## hexagonal-diamond Ge (P6_3/mmc), (11-20) surface, film thickness: 10.0 Å, termination: H
HSEsol results
EA: 3.20 eV

## ordered GeAs0.5P0.5, 2D slab
HSEsol results
remark: doubtful
EA: 3.69 eV

## AsIn, slab model of the (110) surface, approximately 9 Å thick
PBE results
EA: 4.12 eV

## AlGa2P3 (Imm2), (100) surface, 3.9 Å thick film
HSE06@PBE results
EA: 3.43 eV

## ordered InP0.5Sb0.5 (R3m), (11-20) surface, 6.7 Å thick film
PBE results
EA: 4.43 eV

## M'-O4TaY, (010) surface, 10.8 Å thick film
PBEsol results
EA: 3.49 eV

## SeZn, slab model of the (110) surface, approximately 8 Å thick, with O on the outermost Se sites
LDA results
EA: 5.31 eV

## BiGeSbTe4 (R3m), 2D slab, thickness 1 layer
HSE06@PBE results
remark: doubtful
EA: 3.98 eV

## rutile HfO2, (100) surface, 9.7 Å thick film
PBE results
EA: 3.51 eV
experiment: HfO2 (phase not stated): electron affinity = 2.5 eV

## GaS, Cd-on-Ga substitution in a sheet, 1 in every 18 substituted
PBEsol results
remark: doubtful
EA: 5.91 eV

## AlBiGaSb, slab model of the (11-20) surface, with a thickness of about 9 Å, orientation given in the ordered crystal's own axes
r2SCAN results
EA: 3.84 eV

## alpha-cristobalite SiO2 (P41212), (001) surface, 8.8 Å film
PW91 results
EA: 4.45 eV
experiment: SiO2 (phase not stated): electron affinity = 0.9 eV